DFT results

Cs2RbTiF6 (space group I4/m, tetragonal), F-site S (SF) (6-fold site), 1/18 substitution by SevenNet-0 (machine-learned potential) -> substitutional energy 2.30 eV
Hf6GeAs2 (space group P31m), Zr substituting for Hf (12-fold site), 1 in 18 by MACE-MPA-0 (machine-learned potential) -> substitutional energy -0.16 eV
Y2Sc3In3N8 (space group C2/m, monoclinic), Y-site Lu (LuY), 1/4 substitution by GAM (remark: doubtful: it includes the strain energy of another functional's geometry) -> substitutional energy -0.02 eV
BaH5O3Cl (space group P4/nmm, tetragonal), Ba-site Lu (LuBa), 1/4 substitution by vdW-DF2 (remark: doubtful: it includes the strain energy of another functional's geometry) -> substitutional energy 3.85 eV
Ca2RhNiGe2 (space group P-4m2), Pt substituting for Rh, 1 in 4 by SevenNet-0 (machine-learned potential) -> substitutional energy 0.02 eV
MgLa2YO (space group P4/mmm), F substituting for O, 1 in 6 by r2SCAN -> substitutional energy 0.91 eV
MgTiNi2Sb2 (space group I-42d, tetragonal), Ni-site Cu (CuNi), 1/8 substitution by r2SCAN -> substitutional energy 1.37 eV
YRhZn4 (space group F-43m), La substituting for Y, 1 in 4 by HSE06 (remark: doubtful: it includes the strain energy of another functional's geometry) -> substitutional energy 0.70 eV
Ba2ScP2 (space group C2/c, monoclinic), P-site As (AsP), 1/12 substitution by PET-OMAD-S (machine-learned potential) -> substitutional energy -0.02 eV
AgBC4N4 (space group P-43m), Pt substituting for B, 1 in 4 by WC (remark: doubtful: it includes the strain energy of another functional's geometry) -> substitutional energy 2.76 eV
Mg3HfAu4 (space group P4/mmm, tetragonal), Mg-site Li (LiMg) (site 1 of 2), 1/12 substitution by r2SCAN+rVV10 -> substitutional energy 0.19 eV
V3Sn (space group P4/mmm, tetragonal), Sn-site Pb (Pb_Sn), 1/8 substitution by LDA (remark: doubtful: it includes the strain energy of another functional's geometry) -> substitutional energy 0.98 eV
ε-GaSe, Ga-site Rh (RhGa) (site 1 of 2), 1/16 substitution by PBEsol (remark: doubtful: it includes the strain energy of another functional's geometry) -> substitutional energy 1.89 eV
tistarite (Ti2O3), Ti-site Sc (ScTi), 1/16 substitution by r2SCAN+rVV10 -> substitutional energy -1.31 eV
Th2S2SeH2, Se-site Te (TeSe) in a sheet, 1/4 substitution by r2SCAN -> substitutional energy 1.06 eV
C15 LuRh2, Rh-site Ru (RuRh), 1/16 substitution by PET-OMat-S (machine-learned potential) -> substitutional energy 0.71 eV
In2GaAs3 (space group R3, rhombohedral), In-site Hf (HfIn) (site 2 of 2), 1/8 substitution by PBEsol -> substitutional energy 0.43 eV
Ti4NiC2 (space group Cmcm, orthorhombic), Ni-site Fe (FeNi), 1/6 substitution by HSE06 -> substitutional energy 1.75 eV
Y3InO (space group Pm-3m, cubic), In-site Cd (CdIn), 1/8 substitution by PBEsol -> substitutional energy 0.38 eV
1T-NbS2, Nb-site Ru (RuNb), 1/9 substitution by PET-MAD-S 1.6 (machine-learned potential) (remark: doubtful: it includes the strain energy of another functional's geometry) -> substitutional energy 1.70 eV
K4HClBr2 (space group P2/m), O substituting for Cl, 1 in 4 by MACE-MPA-0 (machine-learned potential) -> substitutional energy 1.31 eV
cinnabar-type HgSe, Hg-site Ni (NiHg), 1/12 substitution by r2SCAN+rVV10 -> substitutional energy 0.98 eV
Y5Ge3 (space group P63/mcm, hexagonal), Ge-site Pt (PtGe), 1/12 substitution by LDA (remark: doubtful: it includes the strain energy of another functional's geometry) -> substitutional energy 0.31 eV
In3Cu2Co2Sb3 (space group P3m1, trigonal), Co-site Ga (GaCo) (next to 1 Cu, 1 In and 6 Sb), 1/6 substitution by HSE06 (remark: doubtful: it includes the strain energy of another functional's geometry) -> substitutional energy 0.02 eV